According to DFT-r2SCAN, the N_O defect in amorphous InGaZnO4 (q = 0, d(N–Zn) = 1.95 Å, d(N–Ga) = 1.99, 2.03 Å) (remark: a learned potential made the glass) has a Bader charge of that N of -1.14 e.

According to rev-vdW-DF2, MoF3 adsorbed on the Si-terminated (10-11) surface of hexagonal MoSi2 (remark: the surface itself rearranges; a bond is so stretched that an adsorbate may be little more than its pieces; some starts fell apart, so it may be short-lived) has a shortest bond from adsorbate Mo to surface Si of 2.38 Å, a shortest bond from adsorbate Mo to surface Mo of 2.53 Å, a shortest bond from adsorbate F to surface Si of 1.67 Å and a longest Mo-F bond length within the adsorbate of 2.53 Å.